{"compound": "TaNbSi2As2", "space_group": "P4mm", "method": "r²SCAN", "absorption cross section per particle volume (C_abs/V) for a small sphere immersed in water, 400 to 700 nm [μm²/μm³]": 6.5, "absorption cross section per particle volume (C_abs/V) for a small sphere immersed in water, 700 to 1350 nm [μm²/μm³]": 3.7}
{"compound": "Sc3SeS3", "space_group": "I4_132", "method": "r²SCAN", "absorption cross section per particle volume (C_abs/V) for a small sphere immersed in water, 400 to 700 nm [μm²/μm³]": 3.8, "absorption cross section per particle volume (C_abs/V) for a small sphere immersed in water, 700 to 1350 nm [μm²/μm³]": 13}
{"compound": "LaPt2Sn2", "space_group": "P21/m", "method": "r²SCAN", "absorption cross section per particle volume (C_abs/V) for a small sphere immersed in water, 400 to 700 nm [μm²/μm³]": 21, "absorption cross section per particle volume (C_abs/V) for a small sphere immersed in water, 700 to 1350 nm [μm²/μm³]": 6.3}
{"compound": "AuNi6La12", "space_group": "Im-3", "method": "r²SCAN", "absorption cross section per particle volume (C_abs/V) for a small sphere immersed in water, 400 to 700 nm [μm²/μm³]": 19, "absorption cross section per particle volume (C_abs/V) for a small sphere immersed in water, 700 to 1350 nm [μm²/μm³]": 4.2}
{"compound": "Ga4Au4Mg3", "space_group": "Immm", "method": "r²SCAN", "absorption cross section per particle volume (C_abs/V) for a small sphere immersed in water, 400 to 700 nm [μm²/μm³]": 13, "absorption cross section per particle volume (C_abs/V) for a small sphere immersed in water, 700 to 1350 nm [μm²/μm³]": 3.4}
{"compound": "Ni9Mg2La", "space_group": "R-3m", "method": "r²SCAN", "absorption cross section per particle volume (C_abs/V) for a small sphere immersed in water, 400 to 700 nm [μm²/μm³]": 17, "absorption cross section per particle volume (C_abs/V) for a small sphere immersed in water, 700 to 1350 nm [μm²/μm³]": 4.0}
{"compound": "YPtZn3", "space_group": "Cmcm", "method": "r²SCAN", "absorption cross section per particle volume (C_abs/V) for a small sphere immersed in water, 400 to 700 nm [μm²/μm³]": 27, "absorption cross section per particle volume (C_abs/V) for a small sphere immersed in water, 700 to 1350 nm [μm²/μm³]": 3.5}
{"compound": "IrRh9V2", "space_group": "P4/mmm", "method": "r²SCAN", "absorption cross section per particle volume (C_abs/V) for a small sphere immersed in water, 400 to 700 nm [μm²/μm³]": 5.9, "absorption cross section per particle volume (C_abs/V) for a small sphere immersed in water, 700 to 1350 nm [μm²/μm³]": 1.9}